DFT results

Formula & Symmetry & Functional & Mean distance from the Zr site to its 5 nearest neighbours [Å] \\
\hline
HfZrO4 & P21/m & DFT (PBEsol) & 2.035 \\